First-principles data

| formula | symmetry | system | functional | result | lab value |
|---|---|---|---|---|---|
| PdPt2Cu5 | I4/mmm | - | DFT (r2SCAN) | palladium electric field gradient (Vzz) 1.69 ×10²¹ V/m²; EFG asymmetry parameter η at the Pd site 0.00; modulus of the palladium nuclear quadrupole coupling e²Qq/h 26.9 MHz; highest-frequency Pd NQR line 8.08 MHz | - |
| Na3Li3Ti2F12 | P-1 | - | hybrid DFT (HSE06) | magnitude of the largest Ti magnetic moment within atomic spheres 0.72 μB | - |
| LaMg2In2 | I4/mmm | - | DFT (r2SCAN) | ratio of absorption cross-section to particle volume for a small sphere suspended in water at wavelengths of 400 to 700 nm 18 μm²/μm³; ratio of absorption cross-section to particle volume for a small sphere suspended in water at wavelengths of 700 to 1350 nm 5.3 μm²/μm³ | - |
| Y3CmV4O16 | C222 | - | hybrid DFT (HSE06) | calculated band gap 4.15 eV | - |
| TaV2Ge6 | C222 | - | DFT (r2SCAN) | ρλ product along the least favorable axis 26.2 ×10⁻¹⁶ Ω m²; transport spin polarization -46 % | - |
| NaEuTi2O6 | Pmn21 | - | hybrid DFT (HSE06) | calculated direct band gap 2.98 eV | - |
| MnRh3Ga4 | P4/mmm | - | DFT (r2SCAN) | average interband ε₂ between 800 and 2500 nm 33 | - |
| Ca2ZnO2Br2 | I4/mmm | - | r²SCAN+rVV10 | electron density-of-states effective mass 0.90 m_e; Nc at room temperature 2.1e+19 per cm³; energy separation to the next conduction band 0.62 eV; hole effective mass 0.72 m_e; effective hole mass for density of states calculations 1.8 m_e; valence band effective density of states Nv at room temperature 6.2e+19 per cm³ | - |
| Ti4Fe5Zn | P4/mmm | - | DFT (r2SCAN) | Fermi-level DOS projected onto Ti 3d orbitals (per eV per Ti atom) 0.36; Fermi-level DOS projected onto Fe 3d orbitals (per eV per Fe atom) 0.50; Fermi-level DOS projected onto Zn 3d orbitals (per eV per Zn atom) 0.012 | - |
| silicon carbide | P63mc | - | DFT (r2SCAN) | electron band mass 0.42 m_e | SiC (α, P63mc): electron mass 0.6 m_e (averaged effective mass) |
| Y6PdBr10 | P-1 | - | r²SCAN+rVV10 | effective electron mass at 19° to the c direction 0.43 m_e; effective mass of conduction electrons along a direction inclined 20° to the reciprocal lattice vector a* 0.64 m_e; electron effective mass at 14° from the normal to the ac plane 1.6 m_e | - |
| dhcp palladium | - | - | DFT (r2SCAN) | dNN(Pd–Pd) 2.76 angstrom | - |
| belovite-type NaSr3Gd(PO4)3F | - | Gd-155 Moessbauer spectrometry | DFT (r2SCAN) | gadolinium isomer shift δIS (rel. to source in SmPd3 matrix) 0.63 mm/s; Gd quadrupole coupling constant -2.82 mm/s; gadolinium electric field gradient (Vzz) -6.41 ×10²¹ V/m²; EFG asymmetry parameter η at the Gd site 0.00 | - |
| Tm2CoIn8 | P4/mmm | - | DFT (r2SCAN) | B0 68 GPa | - |
| Ca2La2Zn3 | R-3m | - | DFT (r2SCAN) | L* value 82; CIELAB a* -1; CIELAB b* (+ yellow, − blue) 7; C* (CIELAB color) 7 | - |
| Pb2IrBr8 | P-1 | - | r²SCAN+rVV10 shifted to the HSE06 gap | refractive index in the long-wavelength limit 3.57; high-frequency dielectric constant ε∞ 12.7; refractive index at 589 nm 1.81; long-wavelength birefringence 2.124; optical birefringence at 589 nm 1.044; direct optical absorption onset E_onset at 1 μm⁻¹ 0.74 eV | - |
| magnesium formate dihydrate | Pbca | - | r²SCAN+rVV10 | energy above the hull (EAH) 76 meV per atom; atomization energy per atom 4.54 eV/atom; ρ_calc 1.92 g/cm3 | - |
| Y5Bi2Sb2 | Cmce | - | r²SCAN+rVV10 | mean Y Bader volume 18.3 Å³; mean Bi Bader volume 45.1 Å³; mean Sb Bader volume 38.7 Å³ | - |
| Cu2GaS3 | Cc | - | DFT (r2SCAN) | gallium electric field gradient (Vzz) -2.66 ×10²¹ V/m²; EFG asymmetry parameter η at the Ga site 0.82; modulus of the gallium nuclear quadrupole coupling e²Qq/h 11.0 MHz; highest-frequency Ga NQR line 6.09 MHz | - |
| AlNS2Cl4 | Pnma | - | hybrid DFT (HSE06) | calculated band gap 3.02 eV | - |
| Tl2Np2O7 | C2/m | - | r²SCAN+U | Np 5f PDOS per atom integrated over occupied states 3.6; DOS-weighted average of E − E_VBM over occupied Np 5f states -1.72 eV; O 2p PDOS per atom integrated over occupied states 4.5; DOS-weighted average of E − E_VBM over occupied O 2p states -2.60 eV | - |
| BaMn2Si2O7 | C2/c | - | r²SCAN+U | O 2p PDOS per atom integrated over occupied states 5.2; DOS-weighted average of E − E_VBM over occupied O 2p states -3.92 eV | - |
| In2PuO6 | P42/mnm | - | DFT (r2SCAN) | ab-plane effective electron mass 8.7 m_e; electron effective mass along c 2.7 m_e | - |
| C12H44Cl12In2N6O4 | P-1 | - | r²SCAN+rVV10 | indium electric field gradient (Vzz) 1.63 ×10²¹ V/m²; EFG asymmetry parameter η at the In site 0.71; modulus of the indium nuclear quadrupole coupling e²Qq/h 30.4 MHz; highest-frequency In NQR line 4.85 MHz | - |
| CaInBi | Pnma | - | r²SCAN+rVV10 | ε″ (interband, 3 eV) 16; ε″ (interband, 5 eV) 5.7 | - |
| CuNb(PO4)2 | P21/m | - | DFT (r2SCAN) | rigidity modulus 31.2 GPa; Young's modulus 74.2 GPa; lateral contraction ratio ν 0.19; ρ_calc 3.84 g/cm3; bulk modulus of elasticity 39.5 GPa; A^U 1.4 | - |
| MnCr3O8 | Cmc21 | - | hybrid DFT (HSE06) | magnitude of the largest Mn magnetic moment within atomic spheres 2.72 μB; magnitude of the largest Cr magnetic moment within atomic spheres 1.76 μB; magnitude of the largest O magnetic moment within atomic spheres 0.12 μB | - |
| Ca3BiP | R-3c | - | r²SCAN+rVV10 | mean Ca Bader volume 16.2 Å³; mean Bi Bader volume 66.6 Å³; mean P Bader volume 40.0 Å³ | - |
| CoTa2S6 | C2/m | - | r²SCAN+rVV10 | cobalt electric field gradient (Vzz) 8.86 ×10²¹ V/m²; EFG asymmetry parameter η at the Co site 0.64; modulus of the cobalt nuclear quadrupole coupling e²Qq/h 90.0 MHz; highest-frequency Co NQR line 18.4 MHz; tantalum electric field gradient (Vzz) -15.3 ×10²¹ V/m²; EFG asymmetry parameter η at the Ta site 0.56 | - |
| Ni2Pd8Cu | C2/m | - | DFT (r2SCAN) | Ni atomic magnetic moment μ(Ni) 1.19 μB; Cu atomic magnetic moment μ(Cu) 0.04 μB | - |
| CrNb3(PO4)6 | R3 | - | r²SCAN+U | electron band mass 7.20 m_e | - |
| Rb2SrUS4 | P2/m | - | r²SCAN+rVV10 | U atomic magnetic moment μ(U) 1.92 μB | - |